Computed values

Q: What does RPBE ΔSCF on r2SCAN+rVV10 geometries give for a surface Ir atom (bonded to 9 Ir, and to C and 2 Co of the adsorbate; level with the adsorbate-free surface's top heavy atom) beside reacted dicobalt hexacarbonyl tert-butylacetylene (split into C10H9Co2O4 (on Ir), 2 × CO (on Ir) and H (on Ir)) on clean Ir(111) surface (adsorbate coverage of 0.63 per nm²) (remark: its lab check passed, but had no case like this; other products may be lower)?
A: The EB(Ir 4f7/2) (EF = 0, calibrated to one experimental line) is 60.84 eV and the iridium 4f7/2 core-electron binding energy shift (ΔCEBE) from the same level in the substrate is 0.03 eV.